compound	symmetry	method	electronic part of the relative permittivity at the r²SCAN level	measured
Li8PbO6	R-3	r²SCAN	3.40	-
NaAg2PS4	I-42m	r²SCAN	5.31	-
AuOBr	P21/c	r²SCAN	9.35	-
anti-Ruddlesden-Popper Sr4P2O	-	r²SCAN	6.33	-
Si17N21	C2/m	r²SCAN	4.10	-
NaLi2Sb	Fm-3m	r²SCAN	7.73	-
Rb4Sb2O5	P21/m	r²SCAN	3.15	-
Ag2HgBr4	I-4	r²SCAN	4.19	-
ordered Ge0.5Si0.5	P63mc	r²SCAN	12.91	-
Rb2MoSe4	Pnma	r²SCAN	5.25	-
takedaite (Ca3(BO3)2)	-	r²SCAN	3.03	-
Ge2SiH	R-3m	r²SCAN	9.82	-
Sc2WO6	P-31m	r²SCAN	5.67	-
TiO2	Pmmn	r²SCAN	5.52	TiO2 (rutile, P42/mnm): electronic permittivity = 7.37 (weighted mean over directions)
NbS2Br2	C2/m	r²SCAN	5.33	-
Ca2TiGeO6	P21/c	r²SCAN	4.82	-